Computed values

r2SCAN+rVV10 predicts that monoclinic OsSrO5 (space group P21/c) has a magnetization M of 0.0 μB per atom.